{"compound": "the reaction CH3* → CH2* + H* on Ni/Si-terminated NiSi(111) precovered with 5.2 CH3 per nm²", "system": "1.16 nm² cell", "method": "rev-vdW-DF2", "r(C···H) of the scissile bond in the transition structure [Å]": 1.94, "imaginary frequency of the transition state (magnitude, rigid slab) [cm-1]": 404, "net Bader charge on the adsorbate in the activated complex [e]": -0.89, "ΔE_ZPE‡ for the forward reaction [eV]": -0.11}